Simulation summary

- Ta(CH₃)₃(NH₂)Cl₂* on the N-terminated ε-TaN(101̄1) surface: r²SCAN+rVV10//rev-vdW-DF2 (remark: the same calculation in rev-vdW-DF2 missed its lab check; a bond is so stretched that an adsorbate may be little more than its pieces; a pose with a barely broken bond is lower; some starts fell apart, so it may be short-lived) formation energy referenced to solid Ta and gas-phase CH₄, HCl, NH₃ and H₂ -3.27 eV
- bond cleavage in N₂O* to yield NO* and N* on Ru(0001) with an acetylacetonate adlayer of 2.5 ligands nm⁻², 1.59 nm² cell, acac: acetylacetonate: harmonic transition-state theory on rev-vdW-DF2 (remark: this method missed its lab check on clean surfaces' barriers) log10 of the rate constant of the forward reaction in s⁻¹ at 200 °C 11.2, log10 of the rate constant of the forward reaction in s⁻¹ at 300 °C 11.5, log10 of the rate constant of the forward reaction in s⁻¹ at 400 °C 11.7, log10(k_rev/s⁻¹) at 300 °C, per site at unit coverages -4.9, common logarithm of the reaction probability per surface collision from the gas phase at 300 °C, layer blocking not included 0.0
- bare Ge(100), with buckled dimers (p(2×2)), C atom (bonded to 3 H and N; one of 3 alike) of intact adsorbed NMe3, coverage 0.78 per nm²: r²SCAN on r²SCAN+rVV10 geometries ground-state Bader charge of C 0.23 e, QTAIM charge of C in the presence of the core hole, including the hole's charge -0.80 e, ΔN_Bader of the adsorbate (core-hole state minus ground state, overestimates charge transfer) 0.23, spread of initial-state C 1s binding-energy shifts over like sites (maximum minus minimum) 0.08 eV
- monoclinic ZrO₂(001) hydroxylated to 7.5 bridged OH groups/nm², surface O atom (bonded to 2 Zr, and to Al of the adsorbate; 0.2 Å below the adsorbate-free surface's top heavy atom) beside the adsorbed product of the step O-H* + AlMe2(OiPr) → O-AlMe(OiPr)* + CH4, adsorption density 0.93 nm⁻²: r²SCAN ΔSCF on r²SCAN+rVV10 geometries (remark: its lab check passed, but had no case like this; the product may have lower forms) O 1s core-level binding energy (CLBE, from the surface's pre-adsorption vacuum level, aligned to one measured peak) 535.44 eV, O 1s binding energy shift relative to the substrate peak 0.42 eV, initial-state O 1s chemical shift referenced to the substrate signal -0.01 eV, final-state relaxation term in BE(O 1s) − BE(substrate O 1s) 0.43 eV
- gas-phase proton-transfer reaction GaF₃ + PH₃ → Ga(PH₂)F₂ + HF: PBE0-D3(BJ)//ωB97X-D3(BJ) (remark: the same calculation in ωB97M-V missed its lab check on activation energies) activation enthalpy ΔH‡ at 298 K for the singlet pathway from isolated reactants 18.7 kJ mol⁻¹
- β-Si₃N₄(0001) covered with NH₂ (6.0 nm⁻²) and NH (6.0 nm⁻²), band of the antisymmetric N-H stretch of weakly hydrogen-bonded NH2 bonded to Si (5 modes per cell) at the reacting site before the step N-MoF5* + NH3 → N-MoF4(NH2)* + HF (earlier: MoF6 binds at N-H and loses F as HF; one surface proton had also moved), cell area 1.5 nm²: r²SCAN+rVV10 (remark: such values missed their lab check in r2SCAN+rVV10) harmonic vibrational frequency (intensity-weighted average) 3607 1/cm, harmonic band position after H → D exchange 2658 1/cm
- corundum (Al₂O₃), Si substituting for Al adjacent to Zr substituting for Al, charge -1, spin 1/2, about C1 symmetry, nucleus: Al with 6 O at 1.71 to 2.15 Å, 3.38 Å from the atom with the most spin: HSE (remark: this charge is never the stable one; the isotropic part lacks core polarization) a_iso(²⁷Al) 16.5 MHz, axial part b of the aluminum-27 hyperfine interaction (A∥ = A_iso + 2b) 1.03 MHz
- the reaction Rh(C2H4)2(Cp)* → Rh(C2H4)(Cp)* + C2H4* on Rh(100): rev-vdW-DF2 (remark: an earlier saddle may be higher) Rh-C bond length in the transition state (breaking bond) 2.72 Å, imaginary frequency of the transition state (magnitude, rigid slab) 177 1/cm, Q_ads^TS (Bader, net) -0.46 e, ZPE(TS) − ZPE(reactant state) -0.09 eV
- Ga at the As site near the In₀.₅Ga₀.₅As(110) interface with Al₂O₃ on top, 0.7 Å into the In0.5Ga0.5As from interface 1, the upper (110) face of In0.5Ga0.5As against Al2O3, at a site bonded to 1 Al + 2 Ga + 1 In, Fermi level at the VBM of In0.5Ga0.5As, against α-Ga and grey As: HSE (remark: one site in one model; a hybrid's energy for a metal is a doubtful reference; not checked against measurements) formation energy, charge state +2 0.19 eV, formation energy, charge state 0 0.15 eV
- AlN(10-10), with one OH on each top Al and one H on each top N, gain peak (mostly the C-H stretch of CH3 bonded to N; the lower in wavenumber of 2 such) in the infrared difference spectrum (after less before, reacting groups only, field normal to the surface, 20 cm-1 line width) of the step O-H* + Hf(NMe2)4 → O-Hf(NMe2)3* + HNMe2, 0.9 nm² cell: r²SCAN+rVV10 (remark: not checked against measurements; noisy force constants; the product may have lower forms) integrated absorption intensity A gained per cell, as for one IR line of equal height 86 km/mol
- Cu2Al3 (space group P-3m1), free-standing 1.84 nm thick (10-10) film, 16 atomic layers, both faces Al-terminated: PBEsol on rescaled r²SCAN geometries (remark: this method missed its lab check on elements' work functions) work function 4.33 eV
- Si2N2O (space group Cmc21), Ni on Si's site, net spin 4 μB at charge 0 and 3 μB at charge -1: HSE (remark: the spin is unsure; such barriers missed their lab check, and real ones can be far lower) hole capture barrier from Marcus theory (initial charge state -1) 0.04 eV
- amorphous InGaZnO₄ cooled from the melt at 3 K/ps, In atom (with a share of the trapped electrons; neighbours O at 2.22, 2.27, 2.34 and 2.39 Å; H at 2.12 Å; nearest metal In at 2.84 Å; 1.73 Å from the defect) at an O vacancy holding one H (charge -1; as H on metal; the missing O was bonded to 2 In and 2 Zn; nearest metals In at 1.7 Å, Zn at 1.9 Å, In at 2.1 Å, Zn at 2.4 Å and Ga at 3.4 Å): HSE06 ΔSCF on r²SCAN geometries (remark: not checked against measurements; a learned potential made the glass; it may ionize in a larger cell; metals trap two of the electrons, and in HSE06 such forms are almost never as stable as charge +1; without the cell's charged background, about 0.2 eV higher per unit of positive charge) In 3d XPS binding energy shift vs. the mean over In atoms in the defect-free film 0.11 eV
- a-SiO_x with x = 1.75 (simulation cell: Si₄₀O₇₀), reaction Si-O + HBr → Si-Br + H-O of one molecule with one Si-O bond, attack at the Si of one SiO4 unit, 1.63 Å bond taken as typical, leaving O shared by 2 Si with a bridging angle of 137°: r²SCAN on r²SCAN+rVV10 geometries (remark: the same calculation in r2SCAN+rVV10 missed its lab check on reaction energies; the glass is a bond-switching model) energy change on reaction, starting from the free gas and the gas-free glass (negative when favoured) 1.76 eV
- Cu₃Sn (space group Pmmn), D0a, axes ordered b < c < a, [100] tension with all other stress components relaxed to zero: GGA-PBEsol true stress σ at a tensile strain of 10.6% 6.05 GPa, true stress σ at a tensile strain of 11.2% 5.82 GPa, true stress σ at a tensile strain of 12.5% 5.55 GPa
- wurtzite GaN (space group P63mc), B on Ga's site next to a vacancy of N, charge +3, Cs symmetry, local vibrational mode: the 2nd highest of 9: RPBE at r²SCAN's lattice ν_harm 949 1/cm